At the HSE06 level, neutral antisite aluminum on the lanthanum sublattice (Al_La) in LaMnAl3 (Pm-3m, #221) (simulation box of 40 atoms) shows a density of states N(E) averaged over approximately EF ± 0.4 eV of 0.285 states/eV per atom. At the PBEsol level, Au6AgIn2 (P42/mnm, #136) shows a calculated energy gap of 0.00 eV. At the r2SCAN level, neutral antisite zinc on the sulfur sublattice (Zn_S) (next to 3 Cr and 1 Zn) in Cr4ZnGaS8 (I-4m2, #119) (simulation box of 28 atoms) shows an average outward displacement of the defect's nearest neighbors of 0.145 Å and a maximum atomic displacement in the host lattice of 0.239 Å. According to HSE06, oxygen-site sulfur (S_O) (4-fold site) in Li2HfTeO6 (R3, #146) (substituted fraction x = 1/24) has a unit-cell parameter a of 5.200 Å, a c of 13.90 Å, an average distance from the dopant site to its 4 nearest neighbors of 2.362 Å and a relative variation of the volume per atom of 3.075 %. According to HSE06, the (110) surface of Pt8Ga (I4/mmm) (11.7 Å film) has a calculated energy gap of 0.00 eV. According to HSE06, a (110) film of EuIn4 (about 9 Å thick, with Sn for the outermost In) has a near-EF spin polarization of 1.69 % and a highest spin moment of any atom of 7.021 μB. At the r2SCAN level, neutral helium in an interstitial position (He_i) in potassium indium tungstate (P-3m1, #164) (simulation box of 36 atoms) shows a calculated maximum gap around the Fermi energy of 5.199 eV and a calculated occupied-unoccupied gap of 5.199 eV. According to MACE-MPA-0 (machine-learned potential), LaNiSnSi (Cmcm, #63) has a lowest zone-center optical phonon frequency (negative if imaginary) of 33.51 cm-1. At the r2SCAN+rVV10 level, cobalt-site manganese (Mn_Co) in LaCoC2 (Cc, #9) (substituted fraction x = 1/8) (remark: doubtful: the moment doesn't fit the electron count, so bands are partly filled on this k-mesh) shows a total spin magnetic moment of the cell of 2.21 μB and a highest spin moment of any atom of 2.592 μB. According to BLYP, HfFe5B2 (Immm) has a density of states N(E) averaged over approximately EF ± 0.4 eV of 0.625 states/eV per atom, a near-EF spin polarization of -19.63 % and a highest spin moment of any atom of 2.068 μB. At the r2SCAN level, iron-site scandium (Sc_Fe) in iron monoboride (Cmcm, #63) (substituted fraction x = 1/12) shows a density of states N(E) averaged over approximately EF ± 0.4 eV of 0.496 states/eV per atom, a near-EF spin polarization of -29.20 %, a total spin magnetic moment of the cell of 21.72 μB and a highest spin moment of any atom of 2.270 μB. According to r2SCAN, oxygen-site hydrogen (H_O) in zinc(II) oxide (F-43m, #216) (doped with 6.25% hydrogen) has a unit-cell parameter a of 4.570 Å, an average distance from the dopant site to its 4 nearest neighbors of 2.021 Å and a relative variation of the volume per atom of 0.420 %. According to PBEsol, Cd2SiGeP4 (I-4, #82) has an atomic volume of 21.5 Å^3/atom. According to GAM, Co3Pt3Ni(11-20) (R3m, #160) (slab thickness = 6.6 Å) has a calculated energy gap of 0.00 eV. At the BEEF-vdW level, ZrWCoSi2(100) (I-4m2, #119) (slab thickness = 3.7 Å) shows a magnetic moment per atom of 0.00 μB per atom. At the HSE06 level, Tl2Cu2GeTe4 (Fmm2, #42) shows an atomic volume of 28.4 Å^3/atom. At the r2SCAN+D3(BJ) level, ZnSbI (P21/m, #11) shows a median energy of optical excitations of 4.256 eV. At the PET-OMat-S (machine-learned potential) level, ZrHf2S (Cmcm, #63) shows a ΔEf of -0.74 eV/atom. At the PBEsol level, the (010) surface of SnSeTe (Pnma) (4.0 Å film) shows a surface formation energy of 0.28 J m-2. At the HISS level, Hf2Pt12AlGa (I4/mmm) shows an atomic volume of 15.2 Å^3/atom. According to r2SCAN, CsCl-type iron monosilicide has an atomic volume of 10.1 Å^3/atom. At the optB88-vdW level, AuAlS2(10-10) (R-3m, #166) (slab thickness = 10.2 Å) shows an E_vac − E_VBM of 5.92 eV. According to HSE06, manganese-site gold (Au_Mn) in H2MnP2O7 (C2/c, #15) (substituted fraction x = 1/4) has a calculated maximum gap around the Fermi energy of 3.920 eV, a calculated occupied-unoccupied gap of 0.351 eV, a total spin magnetic moment of the cell of 14 μB and a highest spin moment of any atom of 4.428 μB. According to HSE06, CsRbTlCl5 (Imm2) has a calculated energy gap of 3.56 eV.